Simulation summary

m-Hf₀.₅Zr₀.₅O₂ (1̄11) slab in vacuum (P21/c, 6 cation layers), Hf and Zr in alternate planes, with 2 H2O taken up on each face, doped with 2 Gd for Hf and 1 O vacancy per 44 Å² cell, dopants in the middle layers; r²SCAN+rVV10 (remark: not checked against measurements); mean effective coordination number of Gd: 6.5; mean bond length of Gd: 2.292 Å; mean Bader charge of Gd: 2.11 e; shortest distance from Gd to Gd: 3.59 Å; shortest distance from Gd to O vacancy: 1.91 Å; mean change in the bond vectors far from the dopants: 0.05 Å
Ga-Zn-O in the amorphous phase (Ga:Zn at. ratio 1:2), Zn atom (bonded to 5 O; 3.78 Å from the defect) at interstitial H (charge -1; as a hydroxyl; nearest metals Ga at 2.3 Å, Zn at 2.4 Å, Ga at 2.6 Å, Ga at 2.7 Å and Zn at 2.8 Å); LAK on r²SCAN geometries (remark: such values missed their lab check; a learned potential made the glass; it may ionize in a larger cell; metals trap two of the electrons, and in HSE06 such forms are almost never as stable as charge +1); quadrupole coupling C_Q of ⁶⁷Zn: 13.7 MHz
4H-silicon carbide, complex of a P atom occupying a Si lattice site and a Ti atom occupying a Si lattice site, 4H polytype, charge 0, spin 1/2, on the quasi-cubic site of Si and the quasi-cubic site of Si, about C1 symmetry, nucleus: Si with 4 C at 1.85 to 1.91 Å, 3.17 Å from the atom with the most spin; HSE06 hybrid DFT (remark: the isotropic part lacks core polarization); principal ²⁹Si hyperfine value (smallest in size): -28.3 MHz; principal ²⁹Si hyperfine value (middle in size): -28.3 MHz; principal ²⁹Si hyperfine value (largest in size): -31.8 MHz
freestanding (001)-oriented tetragonal HfO₂ (P42/nmc) thin film with a thickness of 6 cation layers, indexed on a 3.6 × 3.6 × 5.2 Å cell, with 2 HCl taken up on each face per 25 Å² cell; PBEsol on r²SCAN+rVV10 geometries (remark: not checked against measurements; the bare film is only metastable); energy change from the bare film (per HCl taken up, negative if favorable): -1.285 eV